Calculated properties

Sr4Ru2TeO12 (C2/m) / DFT (r2SCAN) / average volume per atom: 12.9 Å³/atom
Ag3GaSiO5 (C2221) / DFT (r2SCAN) / average volume per atom: 13.6 Å³/atom